Simulation summary

| Formula | Space group | Theory | Result |
|---|---|---|---|
| Li2TaO3 | C2/m | DFT (r2SCAN) | volume per atom 9.6 Å³ per atom |
| Au$_3$Sn$_2$ | P$\bar{3}$m1 | DFT (r2SCAN) | real part of the dielectric constant at a wavelength of 633 nm -21; ε$_2$ at 633 nm 26 |
| C$_9$H$_{12}$O$_8$Zn | P$\bar{1}$ | r²SCAN+rVV10 | stiffness matrix element C$_{11}$ 26.1 GPa; stiffness matrix element C$_{12}$ 15.9 GPa; stiffness matrix element C$_{13}$ 18.5 GPa; stiffness matrix element C$_{22}$ 22.9 GPa; stiffness matrix element C$_{23}$ 24.1 GPa; stiffness matrix element C$_{33}$ 72.8 GPa |
| Y$_2$Pt$_4$ZnSn$_3$ | P$\bar{4}$m2 | DFT (r2SCAN) | interband ε$_2$ at 0.5 eV 85; interband ε$_2$ at 0.75 eV 39; interband ε$_2$ at 1 eV 30; interband ε$_2$ at 1.25 eV 21; interband ε$_2$ at 1.5 eV 17; interband ε$_2$ at 2 eV 10 |
| Ag$_2$InAsTe$_4$ | I$\bar{4}$ | hybrid DFT (HSE06) | calculated energy band gap 1.02 eV |
| Fr2TlAs | Amm2 | r²SCAN+rVV10 | density of states effective mass for electrons 0.94 m0; effective density of states in the conduction band at 300 K 2.3e+19 cm⁻³; energy separation between the two lowest conduction bands 1.33 eV; hole effective mass 2.2 m0; valence band DOS mass 3.7 m0; effective valence band density of states (300 K) 1.8e+20 cm⁻³ |
| Rb$_2$USi$_4$O$_{12}$ | P$\bar{1}$ | DFT (r2SCAN) | stiffness matrix element C$_{44}$ 21.3 GPa; stiffness matrix element C$_{55}$ 32.3 GPa; stiffness matrix element C$_{66}$ 22.7 GPa; stiffness matrix element C$_{14}$ 0.1 GPa; stiffness matrix element C$_{15}$ -6.6 GPa; stiffness matrix element C$_{16}$ -9.1 GPa |
| Mo$_6$Fe$_3$NiN$_2$ | P2$_1$ | DFT (r2SCAN) | resistivity × MFP, worst axis 41.7 ×10⁻¹⁶ Ω m²; degree of spin polarization of the current 25 % |